{"compound": "a-In–Ga–Zn–O with cation ratio In:Ga:Zn = 2:3:1", "system": "O atom (bonded to 3 In and 1 Zn; 3.37 Å from the defect) at an O vacancy holding two H (charge 0; as two H on metals; the missing O was bonded to 1 In and 2 Ga; nearest metals In at 1.9 Å, Ga at 2.0 Å, Ga at 2.5 Å, Ga at 3.2 Å and Ga at 3.6 Å)", "method": "DFT-r2SCAN", "remark": "such values missed their lab check; a learned potential made the glass; includes a lasting rearrangement of the glass", "¹⁷O NMR quadrupolar coupling parameter C_Q [MHz]": 2.90, "electric-field-gradient (EFG) asymmetry η": 0.43}
{"compound": "an O vacancy near the interface of amorphous HfO2 on amorphous Al2O3", "system": "0.1 Å into the amorphous Al2O3 from interface 1, total charge 0, reaction: the O vacancy + H2 → 2 H on its cations", "method": "DFT-HSE06", "remark": "one path at one site in one model; the vacancy has moved by the start; more than one step, with one saddle converged; a lower spin state wasn't relaxed; not checked against measurements", "Ea,fwd [eV]": 0.96}
{"compound": "amorphous In-Zn-O with In:Zn = 1:5", "system": "O atom (bonded to 3 Zn; to 4 Zn without the defect; 3.45 Å from the defect) at an O vacancy holding two H (charge +2; as one H on metal and a hydroxyl; the missing O was bonded to 4 Zn; nearest metals Zn at 1.7 Å, Zn at 2.0 Å, Zn at 2.2 Å, Zn at 2.6 Å and In at 3.1 Å)", "method": "DFT-r2SCAN", "remark": "not checked against measurements; a learned potential made the glass; includes a lasting rearrangement of the glass; without the cell's charged background, about 0.2 eV higher per unit of positive charge; with the core hole its sign may differ", "initial-state contribution to the O 1s binding energy shift from the average over O atoms in the defect-free film [eV]": 0.06, "O 1s binding energy shift without final-state effects, relative to the same atom in the absence of the defect [eV]": 0.54}
{"compound": "the reaction Ni(CH2CHCH)(Cp)* → Ni(Cp)* + CH2CHCH* on Ni-terminated δ-Ni2Si(100) (axes b < a < c)", "method": "harmonic transition-state theory on r²SCAN+rVV10//rev-vdW-DF2", "remark": "the same calculation in rev-vdW-DF2 missed its lab check on barriers; an adsorbate's ring lies on the surface, and has nearly left its metal", "log10 of the rate constant of the forward reaction in s⁻¹ at 200 °C": 9.2, "log10 of the rate constant of the forward reaction in s⁻¹ at 300 °C": 9.9, "log10 of the rate constant of the forward reaction in s⁻¹ at 400 °C": 10.4}
{"compound": "β-silicon nitride", "system": "Si-site vanadium, charge -2, spin 3/2, about Cs symmetry, nucleus: Si with 4 N at 1.64 to 1.77 Å, 2.98 Å from the atom with the most spin", "method": "DFT-HSE06", "remark": "the isotropic part lacks core polarization", "Si-29 contact hyperfine constant [MHz]": -7.36, "anisotropic ²⁹Si hyperfine constant b (A∥ = a + 2b) [MHz]": -0.50}
{"compound": "COOH on the (321) surface of molybdenum precovered with 3.0 (CH3)3CN species per nm²", "system": "1.67 nm² cell", "method": "rev-vdW-DF2", "remark": "this method missed its lab check on clean surfaces; the layer rearranges into a lower form than its reference; the search may have missed a lower arrangement of the layer", "formation energy w.r.t. H2O(g) + CH4(g) + H2(g) [eV]": 0.66}
{"compound": "a-In–Ga–Zn–O with cation ratio In:Ga:Zn = 1:4:1", "system": "O atom (bonded to 3 Ga and 1 Zn; 3.20 Å from the defect) at interstitial H (charge -1; as H on metal; nearest metals Ga at 1.6 Å, Ga at 1.6 Å, Ga at 2.5 Å, Ga at 3.1 Å and Ga at 3.3 Å)", "method": "DFT-r2SCAN", "remark": "not checked against measurements; a learned potential made the glass; usually not the lowest form at this charge; includes a lasting rearrangement of the glass; without the cell's charged background, about 0.2 eV higher per unit of positive charge; with the core hole its sign may differ", "initial-state contribution to the O 1s binding energy shift from the average over O atoms in the defect-free film [eV]": 0.24, "O 1s binding energy shift without final-state effects, relative to the same atom in the absence of the defect [eV]": -0.08}
{"compound": "a-In–Ga–Zn–O with cation ratio In:Ga:Zn = 1:1:2", "system": "O atom (bonded to 1 Ga and 2 Zn; 2.41 Å from the defect) at interstitial H (charge -1; as H on metal; nearest metals Ga at 1.7 Å, Zn at 1.8 Å, Zn at 2.3 Å, Ga at 2.4 Å and Ga at 3.5 Å)", "method": "HSE06 on r²SCAN geometries", "remark": "such values missed their lab check; a learned potential made the glass; usually not the lowest form at this charge", "¹⁷O NMR quadrupolar coupling parameter C_Q [MHz]": 3.56}
{"compound": "a-In–Ga–Zn–O with cation ratio In:Ga:Zn = 1:2:1", "system": "O atom (bonded to 1 In, 2 Ga and 1 Zn; 3.79 Å from the defect) at interstitial H (charge -1; as a hydroxyl; nearest metals Ga at 2.2 Å, Zn at 2.4 Å, Zn at 2.5 Å, Ga at 2.5 Å and Zn at 2.6 Å)", "method": "LAK on r²SCAN geometries", "remark": "such values missed their lab check; a learned potential made the glass; metals trap two of the electrons, and in HSE06 such forms are almost never as stable as charge +1; includes a lasting rearrangement of the glass", "¹⁷O NMR quadrupolar coupling parameter C_Q [MHz]": 2.82}
{"compound": "SiO2 on the polar faces of Al0.25Ga0.75N", "system": "interstitial H (charge +1; 5.1 Å into the Al0.25Ga0.75N from the interface at the N face (000-1) of Al0.25Ga0.75N; nearest its centre are H at 0.0 Å, N at 1.0 Å and Ga at 2.0 Å) in a stack", "method": "PBEsol on HSE06 geometries", "remark": "atoms' shifts narrowly missed their lab check; one small model of the interface", "defect-induced initial-state N 1s CLS of a single atom at 1.0 Å from the centre of the defect [eV]": 0.69, "defect-induced initial-state Ga 2p CLS of a single atom at 2.0 Å from the centre of the defect [eV]": 0.98, "defect-induced initial-state Al 2p CLS of a single atom at 2.3 Å from the centre of the defect [eV]": 0.28, "defect-induced initial-state Ga 2p CLS of a single atom at 2.4 Å from the centre of the defect [eV]": 0.33, "defect-induced initial-state Ga 2p CLS of a single atom at 2.5 Å from the centre of the defect [eV]": 0.34, "defect-induced initial-state N 1s CLS of a single atom at 2.5 Å from the centre of the defect [eV]": 0.53}
{"compound": "EtSH adsorbed on amorphous Ta2O5 with 4.7 OH per nm²", "system": "coverage 0.79 per nm², intact", "method": "r²SCAN+rVV10", "remark": "one small patch, and a learned potential made the glass; the surface is metastable, as it has a lower form", "E_def(surface) [eV]": 0.20, "adsorbate contribution to the deformation energy [eV]": 0.03, "ΔE_int of the deformed adsorbate and slab [eV]": -1.14, "nonlocal dispersion contribution to the adsorption energy [eV]": -0.37}
{"compound": "zinc-blende GaP", "space_group": "F-43m", "system": "In on Ga's site, charge 0, atom: Ga with 4 P at 2.35 to 2.36 Å, 3.9 Å from the defect", "method": "HSE06 ΔSCF on r²SCAN geometries", "remark": "such values missed their lab check, which had only other elements; one k-point can split like atoms by about 0.3 eV", "ΔEB(Ga 2p) relative to the perfect crystal [eV]": 0.00}
{"compound": "cubic gallium antimonide", "system": "complex of Sb-site Si and an interstitial H atom, charge 0, C3v symmetry, local vibrational mode: the 4th highest of 4", "method": "DFT-r2SCAN", "Δω_harm (²⁸Si→³⁰Si at defect Si) [cm-1]": -8.1}
{"compound": "the gas-phase protolysis GeH3F + HF → GeH2F2 + H2", "method": "ωB97X-D3(BJ)", "r_Ge–F (new bond in product 1) [Å]": 1.73, "Mayer bond index for the Ge-F bond formed in the first product": 0.97, "charge on Ge in the first product from Hirshfeld population analysis [e]": 0.55, "new H-H bond length (product 2) [Å]": 0.76, "MBO of the newly formed H–H bond in the second product": 1.00}
{"compound": "solid Os(C9H12)(acac)2 (C9H12 has SMILES C1=CC2CC=CC(C1)C2)", "system": "molecular crystal, space group P-1, 2 formula units per primitive cell, hypothetical packing copied from the Ru analogue", "method": "PBE0-D4//rev-vdW-DF2", "remark": "the same calculation in rev-vdW-DF2 missed its lab check on differences between like compounds; melting and decomposition are ignored; this method overstates metal-organics' vapor pressures, on average over tenfold", "decimal logarithm of the saturated vapour pressure in Pa at 25 °C": -2.5, "decimal logarithm of the saturated vapour pressure in Pa at 125 °C": 2.6, "decimal logarithm of the saturated vapour pressure in Pa at 175 °C": 4.3, "decimal logarithm of the saturated vapour pressure in Pa at 225 °C": 5.6, "T_sub(P_vap = 1 Torr) [K]": 386}
{"compound": "solid Dy2(C7H11O4)6 (C7H11O4 has SMILES CCOC(=O)C=C([O-])OCC)", "system": "molecular crystal, space group P-1, 2 formula units per primitive cell", "method": "rev-vdW-DF2", "ρ_calc [g/cm3]": 1.633}
{"compound": "Pca2_1 Hf0.5Zr0.5O2 (111) slab in vacuum (6 cation layers)", "system": "polar axis c, Hf and Zr in alternate planes, 1×2 cell, with 2 × (OH⁻ added on the positive face and H⁺ added on the negative face), doped with 1 Si for Hf per 91 Å² cell, dopants in the outermost cation layer at the polarization's positive face", "method": "r²SCAN+rVV10", "remark": "not checked against measurements; includes a lasting rearrangement of the host", "effective coordination number averaged over Si sites": 4.0, "mean silicon bond length ⟨d⟩ [Å]": 1.652, "mean Bader charge qB of silicon [e]": 3.20, "mean per-bond change in bond vector at large distances from the dopants [Å]": 0.01}
{"compound": "uncovered (111) face of platinum", "system": "surface Pt atom (bonded to 9 Pt, and to O of the adsorbate; 0.1 Å above the adsorbate-free surface's top heavy atom) beside intact adsorbed HCOOH, coverage 0.94 per nm²", "method": "r²SCAN+rVV10", "shortest Pt-Pt bond distance [Å]": 2.80, "Pt-Pt bond length (max) [Å]": 2.84, "r(Pt_surf–O_ads) [Å]": 2.18}
{"compound": "isolated Ta adatom at the A-type step (square microfacet) of Al(111)", "method": "RPBE", "remark": "the adatom is metastable, as it's lower once it enters or rearranges the surface", "E_step − E_terrace (adatom at the lower step edge) [eV]": -1.465}
{"compound": "amorphous Ga-Zn-O with Ga:Zn = 1:1", "system": "O atom (of a hydroxyl; neighbours Ga at 1.88 Å (which has 4 O), Zn at 1.99 Å (4 O); H at 0.985 Å; 0.99 Å from the defect) at interstitial H (charge -1; as a hydroxyl; nearest metals Zn at 2.4 Å, Ga at 2.5 Å, Ga at 2.6 Å, Zn at 2.6 Å and Ga at 2.9 Å)", "method": "r²SCAN ΔSCF", "remark": "a learned potential made the glass; metals trap two of the electrons; without the cell's charged background, about 0.2 eV higher per unit of positive charge", "O 1s core-level shift (CLS) from the mean O binding energy in the pristine film [eV]": 1.00}
{"compound": "Si2H6 adsorbate on Co/Si-terminated CoSi(100) with a preadsorbed Me-amd density of 3.2 nm⁻²", "system": "1.56 nm² cell, Me-amd: N,N'-dimethylacetamidinate", "method": "r²SCAN+rVV10//rev-vdW-DF2", "remark": "the same calculation in rev-vdW-DF2 missed its lab check on clean surfaces; it may split as it lands; the layer has a lower arrangement that the search missed; the slab's lower magnetic state isn't used", "chemisorption or physisorption energy (negative if bound) [eV]": -1.37}
{"compound": "gaseous Te(NH2)(NEt2)⁺", "system": "doublet, cation of: amido(diethylamido)tellurium", "method": "ωB97X-D3(BJ)", "remark": "the ion is at best metastable", "Hirshfeld partial charge on tellurium [e]": 0.56, "Hirshfeld charge of the amido ligand [e]": 0.05, "total Hirshfeld charge of the N(C2H5)2 fragment [e]": 0.39, "Hirshfeld atomic spin population of tellurium": 0.40, "Hirshfeld spin population ρs(amido)": 0.02, "sum of Hirshfeld atomic spin populations over the diethylamido ligand": 0.58}
{"compound": "fluorinated anatase TiO2(101) surface bearing 10.3 F per nm²", "system": "reaction Ti* + F* + HNMe2(g) → Ti(NMe2)* + HF(g) at a top Ti atom (originally bonded to 4 O and 2 F), 1.16 nm² cell", "method": "rev-vdW-DF2//r²SCAN+rVV10", "remark": "not checked against measurements", "energy of reaction for ligand uptake [eV]": 0.33}
{"compound": "MoN", "space_group": "Pnma", "system": "added Ag atom, having taken the site of one N, which it pushed off", "method": "DFT-r2SCAN", "partial charge on silver from Bader analysis [e]": -0.51, "magnetic moment on the Ag atom [Bohr magnetons]": 0, "defect relaxation volume [Å^3]": 23.9, "minimum Ag-Mo distance [Å]": 2.43, "minimum Ag-N distance [Å]": 2.66}
{"compound": "rhombohedral bismuth telluride", "space_group": "R-3m, no. 166", "system": "Bi-site Sr, in the growth that favours it most, with chemical potentials relative to the elements of -4.04 eV for Sr and -0.67 eV for Bi", "method": "r²SCAN+rVV10 with HSE06 band edges", "remark": "not checked against measurements", "E_f(q = -1, EF = E_VBM) [eV]": 0.93, "defect formation energy E^f for a mid-gap Fermi level [eV]": 0.51}
{"compound": "4H-silicon carbide", "system": "complex of Si-site Ga and Si-site Mg, in its lowest form at each charge", "method": "DD-r²SCAN", "remark": "the spin is unsure; not checked against measurements", "lowest diagonal component of the elastic dipole tensor in its principal axes, for charge state -1 and a Fermi level at the valence band edge (positive if it swells the crystal) [eV]": 15.2, "intermediate principal value of the elastic dipole tensor (positive = expansive) for charge state -1, Fermi level at the VBM [eV]": 15.6, "P1 in the -1 charge state for EF = Ev (elastic dipole principal values ordered P1 ≥ P2 ≥ P3, positive for dilatation of the crystal) [eV]": 21.3}
{"compound": "diamond-cubic germanium", "system": "complex of substitutional Si and substitutional Si, at the measured lattice, charge 0, D3d symmetry, local vibrational mode: the 2nd highest of 3, shared by the defect's Si and Si, 2-fold degenerate", "method": "DFT-r2SCAN", "vibrational isotope shift Δν in the harmonic approximation with both Si atoms of the complex changed from ²⁸Si to ³⁰Si [cm-1]": -10.8}
{"compound": "α-cristobalite SiO2(101) with 4.9 single silanols per nm²", "system": "surface O atom (bonded to Si, and to V of the adsorbate; 0.3 Å below the adsorbate-free surface's top heavy atom) beside the adsorbed product of the step O-VCl3* + H2O → O-VCl2(OH)* + HCl (earlier: VCl4 binds at O-H and loses Cl as HCl), coverage 0.61 per nm²", "method": "r²SCAN ΔSCF on r²SCAN+rVV10 geometries", "remark": "its lab check passed, but had no case like this; the product may have lower forms", "BE(O 1s) relative to E_vac of the surface prior to adsorption (single-line experimental calibration) [eV]": 537.37, "O 1s relative binding energy (substrate line set to zero) [eV]": -0.61, "O 1s core-level shift excluding final-state screening, relative to the same line of the substrate [eV]": 0.35, "final-state term of ΔEB(O 1s) relative to the substrate peak [eV]": -0.96}
{"compound": "amorphous In-Zn oxide (In:Zn = 2:1)", "system": "In atom (bonded to 5 O at 2.09 to 2.25 Å), defect-free, quenched sample 6", "method": "DFT-r2SCAN", "remark": "such values missed their lab check, which had only other elements; a learned potential made the glass", "indium-115 quadrupolar coupling C_Q [MHz]": -219, "electric-field-gradient (EFG) asymmetry η": 0.78}
{"compound": "2H-aluminum nitride", "system": "complex of Al-site Ga and a vacancy on the N sublattice, charge 0, spin 1/2, about C1 symmetry, nucleus: Al with 3 N at 1.89 to 1.91 Å, 2.96 Å from the atom with the most spin", "method": "r²SCAN on HSE06 geometries", "remark": "rough, as it's sensitive to the k-mesh; the isotropic part lacks core polarization", "²⁷Al Fermi contact coupling A_iso [MHz]": -28.0, "b(²⁷Al) = (A∥ − A_iso)/2 [MHz]": 3.68}
{"compound": "reaction of water with Si(SiH3)3-Br (a cluster model for silicon previously etched with a halogen) that breaks the Si-Br bond in aqueous solution", "system": "4 further explicit waters, in pure water, an alternative to the lowest path found, direct path with no adduct", "method": "ωB97M-V/SMD//B3LYP-D4", "remark": "this method missed its lab check; rough, as a constrained structure stands in for a saddle", "overall free-energy barrier ΔG‡ (25 °C, largest climb from the reactants or any earlier minimum) [kJ mol⁻¹]": 33.4}
{"compound": "monoclinic zirconia", "space_group": "P21/c, no. 14", "system": "complex of Zr-site Nb and Zr-site Y, charge -1, spin 1/2, about C1 symmetry, nucleus: O with 1 Zr at 2.01 Å, 1 Nb at 2.03 Å and 1 Y at 2.29 Å, 2.03 Å from the atom with the most spin", "method": "DD-PBE0 on HSE06 geometries", "isotropic ¹⁷O HFCC [MHz]": 3.58, "¹⁷O anisotropic HFCC A_aniso (A∥ = A_iso + 2A_aniso) [MHz]": -4.05, "oxygen-17 quadrupole coupling constant (QCC) [MHz]": -1.76, "net unpaired spin inside the atomic Voronoi polyhedron [electrons]": 0.036}